Calculated properties

TiNb14In [P4/mmm]; r2SCAN; density of states at the Fermi energy 1.12 per eV per atom
LaYGa2 [Fm-3m]; r2SCAN; N_5d(EF) of La in states/(eV·La atom) 0.44; N_4f(EF) of La in states/(eV·La atom) 0.091; N_4d(EF) of Y in states/(eV·Y atom) 0.49; N_4s(EF) of Ga in states/(eV·Ga atom) 0.047; N_4p(EF) of Ga in states/(eV·Ga atom) 0.25